1. sapphire (alumina), pair made of substitutional Si on the Al site and substitutional C on the Al site (Si_Al–C_Al), charge +1, spin 1/2, about C3 symmetry, nucleus: O with 4 Al at 1.84 to 1.96 Å, 2.57 Å from the atom with the most spin, mean of 3 alike: hybrid DFT (HSE06) ¹⁷O HFC principal value A_ii (lowest in magnitude) -3.96 MHz, principal component of A(¹⁷O) with the second-largest magnitude -4.14 MHz, ¹⁷O HFC principal value A_ii (greatest in magnitude) -12.3 MHz, core spin-polarisation contribution to A_iso(¹⁷O) 1.73 MHz